First-principles data

An O atom (bonded to 2 Ga and 1 Zn; 2.92 Å from the defect) at an O vacancy (charge +2; the missing O was bonded to 3 Ga; nearest metals Ga at 2.4 Å, Ga at 2.8 Å, Ga at 2.9 Å, Ga at 3.2 Å and Ga at 3.3 Å) in a-InGaZnO (In:Ga:Zn = 1:4:1) was studied in r2SCAN (remark: such values missed their lab check; a learned potential made the glass; includes a lasting rearrangement of the glass), where its quadrupole coupling C_Q of ¹⁷O equals 3.64 MHz and its field-gradient asymmetry η equals 0.45.
Within HSE06 on r²SCAN geometries, an O atom (bonded to 2 Ga and 1 Zn; 3.47 Å from the defect) at an O vacancy (charge +2; the missing O was bonded to 2 Ga and 1 Zn; nearest metals Zn at 1.8 Å, Ga at 2.1 Å, Ga at 2.6 Å, Zn at 3.0 Å and Ga at 3.3 Å) in non-crystalline Ga-Zn oxide of metal composition Ga:Zn = 2:1 (remark: such values missed their lab check; a learned potential made the glass) is found to have a quadrupole coupling C_Q of ¹⁷O of 4.43 MHz.